Simulation summary

According to r²SCAN+rVV10 with HSE06 band edges, the Pt(Ga) defect in GaAlSb₂ (space group #115) (atomically ordered alloy) (remark: a lower state may be missing; such peaks were too low in GaN) has an emission peak if radiative (hole capture at charge -1) of 0.49 eV.
At the r²SCAN+rVV10 level, adsorbed Fe cluster of size n = 6 on Ir(111) (not reacted with the substrate) (remark: this method missed its lab check; the program warned about an electronic state; its magnetic state differs between methods) shows an energy of the heaped or upright form less the flat-lying form of 1.03 eV.
At the rev-vdW-DF2 level, an ordered monolayer of the phosphonic acid C7H9O3P (R-PO(OH)2 → RPO3H* + ½ H2, R = benzyl) on pristine Ag(111) (4.63 × 10¹⁴ molecules/cm², 2 per cell) (remark: this kind of calculation missed its lab check; such tilts were far too large) shows a mean tilt of the tails from the surface normal of 21.5 degrees.
According to DFT (r2SCAN), an O atom (bonded to 2 In and 2 Zn at 1.99 to 2.20 Å) in amorphous indium-zinc oxide (1:2 In:Zn) (defect-free, melt-quenched sample 5) (remark: such values missed their lab check; a learned potential made the glass) has a quadrupole coupling C_Q of ¹⁷O of -2.01 MHz and a field-gradient asymmetry η of 0.81.
According to LAK on r²SCAN geometries, substitutionally Nb-doped MgZnO₂ (Pmc21, 6.25% of Zn sites, 1.3×10²¹ cm⁻³) (chemically ordered alloy, periodic neutral impurities, r2SCAN lattice of the undoped host, spin-orbit coupling neglected) (remark: not checked against measurements) has a dopant scattering potential for electrons (rms matrix element times cell volume, between states 0.74 Å⁻¹ apart and 1.26 eV from the band edge) of 39 eV Å³.
According to r²SCAN+rVV10, SiMe3(NMe2) adsorbed on bare IrO2(110) (coverage 0.83 per nm², intact) (remark: distant slab atoms move, so it may depend on the cell's size; the thin slab distorts; at best metastable, as a reacted form is lower in r2SCAN+rVV10) has a net Bader charge on the adsorbate of 0.43 e and a work function change on adsorption of -1.49 eV.
At the r²SCAN ΔSCF level, a Ti atom (bonded to 3 N at 2.07 to 2.11 Å and 1 O at 2.15 Å; 4.1 Å from the defect's centre; in the electrode's outer plane that the polarization points away from) at F on O's site (1.4 Å outside the electrode's outer plane that the polarization points away from) in a stack of TiN(111)/o-Hf₀.₅Zr₀.₅O₂/TiN(111) capacitor (remark: atoms' shifts narrowly missed their lab check; one small model of the interface; atoms move off their sites; the stack's own moments are left out) shows a core-level Ti 2p binding-energy shift (relative to the same atom without the defect) of -0.18 eV.
At the rev-vdW-DF2 level, the surface reaction POF₃_ads → PF₂O_ads + F_ads on single-crystal Rh(100) (remark: not checked against measurements) shows a reaction energy (each species adsorbed separately) of -0.73 eV.